The removal of one surface atom as SiBr2(g) on (2×1)-reconstructed Si(100) with one H on every dimer atom after H→Br exchange of 6.8 per nm² (lateral cell area of 1.18 nm²) was studied in rev-vdW-DF2//r2SCAN+rVV10 (remark: not checked against measurements; an upper bound), where its removal energy (at the easiest site found, with any ligands taken from the surface) equals 4.81 eV.
The removal of one surface atom as HfF4(g) on hydroxylated (-111) surface of monoclinic HfO2 (2.3 μ1-OH and 2.3 bridging OH per nm²) with 4.6 HF per nm² adsorbed (lateral cell area of 1.31 nm²) was studied in rev-vdW-DF2//r2SCAN+rVV10 (remark: not checked against measurements; a rebuilt layer, which a real surface needn't reach; an upper bound), where its removal energy (at the easiest site found, with any ligands taken from the surface) equals 7.31 eV.
Within r2SCAN+rVV10, the removal of one surface atom as ZrF4(g) on 4.5 HF/nm² adsorbed on hydroxylated monoclinic ZrO2(-111) with an initial bridging-OH coverage of 4.5 nm⁻² (lateral cell area of 1.33 nm²) (remark: not checked against measurements; a rebuilt layer, which a real surface needn't reach; an upper bound) is found to have a removal energy (at the easiest site found, with any ligands taken from the surface) of 6.79 eV.
The removal of one surface atom as GeO(g) on O-modified H:Si0.5Ge0.5(100)-(2×1) (13.1 O adsorbed per nm², initially one H per dimer atom) (lateral cell area of 1.23 nm²) was studied in r2SCAN+rVV10 (remark: not checked against measurements; a rebuilt layer, which a real surface needn't reach; an upper bound; one random arrangement of the alloy), where its removal energy (at the easiest site found, with any ligands taken from the surface) equals 4.27 eV.
Within r2SCAN+rVV10, the removal of one surface atom as AlH(g) on initially bare Al(111), after adsorbing 14.5 H per nm² (0.83 nm² cell) (remark: not checked against measurements; a rebuilt layer, which a real surface needn't reach; an upper bound) is found to have a removal energy (at the easiest site found, with any ligands taken from the surface) of 3.42 eV.
Within rev-vdW-DF2//r2SCAN+rVV10, the removal of one surface atom as H2O(g) on rearranged form of amorphous SiO2 with OH, after adsorbing 0.7 HCl per nm² (1.45 nm² cell) (remark: not checked against measurements; an upper bound; one patch of a glass that a learned potential made) is found to have a removal energy (at the easiest site found, with any ligands taken from the surface) of 0.65 eV.
Within rev-vdW-DF2//r2SCAN+rVV10, the removal of one surface atom as CuBr(g) on clean Cu(111) surface after uptake of 4.6 Br atoms/nm² (lateral cell area of 0.66 nm²) (remark: not checked against measurements; an upper bound) is found to have a removal energy (at the easiest site found, with any ligands taken from the surface) of 4.05 eV.
Within HSE06//r2SCAN+rVV10, the removal of one surface atom as MgF2(g) on hydroxylated MgO(111), with 13.1 bridging OH per nm², after adsorbing 8.7 HF per nm² (0.92 nm² cell) (remark: not checked against measurements; a rebuilt layer, which a real surface needn't reach; an upper bound) is found to have a removal energy (at the easiest site found, with any ligands taken from the surface) of 6.56 eV.
The removal of one surface atom as WF4(g) on clean W(110) surface after uptake of 10.6 F atoms/nm² (lateral cell area of 0.85 nm²) was studied in r2SCAN+rVV10 (remark: not checked against measurements; an upper bound), where its removal energy (at the easiest site found, with any ligands taken from the surface) equals 7.51 eV.
The removal of one surface atom as AlH3(g) on RuAl(110) slab, initially bare, with H surface coverage of 12.0 atoms per square nanometre (lateral cell area of 1.00 nm²) was studied in rev-vdW-DF2//r2SCAN+rVV10 (remark: not checked against measurements; an upper bound; r2SCAN+rVV10's magnetism here may be an artefact), where its removal energy (at the easiest site found, with any ligands taken from the surface) equals 6.14 eV.
The removal of one surface atom as SCl2(g) on monolayer MoS2, after replacing 8.6 S per nm² by Cl (1.40 nm² cell) was studied in r2SCAN+rVV10 (remark: not checked against measurements; a rebuilt layer, which a real surface needn't reach; an upper bound), where its removal energy (at the easiest site found, with any ligands taken from the surface) equals 8.08 eV.
The removal of one surface atom as GeBr(g) on initially clean Ge(100)-p(2×2) with buckled dimers after adsorption of 6.3 Br atoms per nm² (lateral cell area of 1.28 nm²) was studied in RPBE//r2SCAN+rVV10 (remark: not checked against measurements; an upper bound), where its removal energy (at the easiest site found, with any ligands taken from the surface) equals 3.21 eV.